DFT results

| formula | symmetry | system | method | remark | net magnetization [Bohr magnetons per atom] |
|---|---|---|---|---|---|
| orthorhombic UFeS3 | #63 | +0.8% [001] uniaxial strain | OFR2 | - | 0.4 |
| TiCoGe | P-62m | at 10 GPa | optB88-vdW | - | 0.0 |
| VMoCo8 | P4/m | - | r2SCAN+SOC | doubtful | 1.2 |
| cubic Eu2Pt | #225 | - | r2SCAN meta-GGA | - | 4.7 |